{"compound": "V-Ru compound V2Ru", "space_group": "P-3m1, trigonal", "system": "(11-20) facet, slab thickness = 10.3 Å", "method": "HSE06", "near-Fermi-level density of states (DOS, window half-width ≈ 0.2 eV) [states/eV per atom]": 0.729}
{"compound": "Sc2Pd2Sn", "space_group": "P4/mbm", "method": "SCAN+rVV10", "near-Fermi-level density of states (DOS, window half-width ≈ 0.4 eV) [states/eV per atom]": 0.471}